thermal ALD of Ru on Ru(10-15) from Ru(Me-amd)2(CO)2, then HCOOH, doses: 10 Pa for 2 s then 100 Pa for 10 s, with 5 s purges, Me-amd: N,N'-dimethylacetamidinate / a mean-field microkinetic model on rev-vdW-DF2 (worse than guessing on published processes) (remark: this model missed its lab check; every site acts as a step edge in the model; the precursor already loosens a ligand as it lands; the model has no sink for the precursor's carbon, so any that stays limits growth; by-products leave only because the model's crowding weakens their binding; self-limited growth; growth that counts as self-limited may still rise with the dose) / net Ru atom uptake per ALD cycle at 200 °C: 1.3 atoms/nm² / net Ru atom uptake per ALD cycle at 300 °C: 12 atoms/nm² / net Ru atom uptake per ALD cycle at 400 °C: 8.8 atoms/nm²